Compound & Space group & Functional & Result & experiment \\
\hline
Ga2O & Pca21 & DFT (r2SCAN) & density 5.30 g/cm³; energy above competing phases 64 meV/atom; cohesive energy 3.96 eV/atom; states at Fermi level 0.04 per eV per atom & Ga2O (phase not stated): density 4.77 g/cm³ \\
Al$_{3}$C$_{2}$ & P$\bar{3}$m1, No. 164 & DFT (r2SCAN) & density 3.03 g/cm³; energy above competing phases 345 meV/atom; cohesive energy 5.06 eV/atom; states at Fermi level 0.11 per eV per atom & - \\
TiFePd6 & P63/mmc & DFT (r2SCAN) & density 10.55 g/cm³; energy above competing phases 30 meV/atom; cohesive energy 4.63 eV/atom; states at Fermi level 0.21 per eV per atom & - \\
InRuCaGe$_{2}$ & Pbcm, No. 57 & DFT (r2SCAN) & density 6.13 g/cm³; energy above competing phases 176 meV/atom; cohesive energy 4.02 eV/atom; states at Fermi level 0.48 per eV per atom & - \\
Co$_{2}$Ca$_{3}$O$_{5}$ & P$\bar{3}$m1, No. 164 & r²SCAN+U & density 4.41 g/cm³ & - \\
Mo$_{3}$O$_{6}$H$_{2}$ & P2$_{1}$/c, No. 14 & r²SCAN+U & density 5.77 g/cm³ & - \\
Nb$_{11}$O$_{13}$ & P4/mmm, No. 123 & DFT (r2SCAN) & density 6.89 g/cm³; energy above competing phases 24 meV/atom; cohesive energy 6.83 eV/atom; states at Fermi level 0.19 per eV per atom & - \\
BPO4 & P42/m & r²SCAN+rVV10 & density 2.83 g/cm³; energy above competing phases 150 meV/atom; cohesive energy 5.91 eV/atom & BPO4 (tetragonal, I-4): density 2.807 g/cm³ (X-ray density, hydrothermally grown) \\
HgBeO2 & I213 & r²SCAN+rVV10 & density 7.63 g/cm³; energy above competing phases 244 meV/atom; cohesive energy 4.07 eV/atom & - \\
VTi$_{2}$N$_{4}$ & Fd$\bar{3}$m, No. 227 & DFT (r2SCAN) & density 4.61 g/cm³; energy above competing phases 175 meV/atom; cohesive energy 6.09 eV/atom; states at Fermi level 0.43 per eV per atom & - \\
TiZr$_{3}$In$_{2}$S$_{8}$ & R$\bar{3}$m, No. 166 & DFT (r2SCAN) & density 3.86 g/cm³; energy above competing phases 29 meV/atom; cohesive energy 5.05 eV/atom; states at Fermi level 0.31 per eV per atom & - \\
CaPt3P2F2 & C2/m & DFT (r2SCAN) & density 9.66 g/cm³; energy above competing phases 92 meV/atom; cohesive energy 5.30 eV/atom; states at Fermi level 0.22 per eV per atom & - \\
Co5Pd3 & Cmmm & DFT (r2SCAN) & density 9.85 g/cm³; energy above competing phases 151 meV/atom; cohesive energy 4.35 eV/atom; states at Fermi level 0.92 per eV per atom & - \\
MnCaGe & P4/nmm, No. 129 & DFT (r2SCAN) & density 4.34 g/cm³; energy above competing phases -93 meV/atom; cohesive energy 3.68 eV/atom & - \\
Ga3WN5 & P21 & DFT (r2SCAN) & density 6.59 g/cm³; energy above competing phases 106 meV/atom; cohesive energy 4.98 eV/atom & - \\
RbRaAs & Pnma & DFT (r2SCAN) & density 5.13 g/cm³; energy above competing phases -50 meV/atom; cohesive energy 2.57 eV/atom & - \\
MoOCl3 & P-421m & r²SCAN+U+rVV10 & density 3.25 g/cm³; energy above competing phases -19 meV/atom & MoOCl3 (monoclinic, P21/c): density 3.151 g/cm³ (single crystal, X-ray density, X-ray diffraction) \\
Cu$_{5}$BO$_{3}$Se & P1, No. 1 & r²SCAN+rVV10 & density 5.71 g/cm³; energy above competing phases 103 meV/atom; cohesive energy 4.67 eV/atom; states at Fermi level 0.17 per eV per atom & - \\
YSc4N5 & P4/nmm & DFT (r2SCAN) & density 4.65 g/cm³; energy above competing phases 46 meV/atom; cohesive energy 6.51 eV/atom & - \\
WSc$_{2}$Te$_{5}$ & P1, No. 1 & r²SCAN+rVV10 & density 6.61 g/cm³; energy above competing phases 47 meV/atom; cohesive energy 4.57 eV/atom; states at Fermi level 0.23 per eV per atom & - \\
Co$_{2}$Sb$_{2}$O$_{5}$ & P2$_{1}$/c, No. 14 & r²SCAN+U+rVV10 & density 6.16 g/cm³; energy above competing phases 99 meV/atom & - \\
SnCo$_{2}$NiO$_{6}$ & C2/m, No. 12 & r²SCAN+U+rVV10 & density 6.17 g/cm³; energy above competing phases 93 meV/atom; states at Fermi level 0.12 per eV per atom & - \\
V$_{2}$MgS$_{3}$ & R$\bar{3}$c, No. 167 & DFT (r2SCAN) & density 3.76 g/cm³; energy above competing phases 30 meV/atom; cohesive energy 4.73 eV/atom & - \\
Al$_{6}$Co$_{5}$Mn & Cmmm, No. 65 & DFT (r2SCAN) & density 6.03 g/cm³; energy above competing phases 33 meV/atom; cohesive energy 4.50 eV/atom; states at Fermi level 0.24 per eV per atom & - \\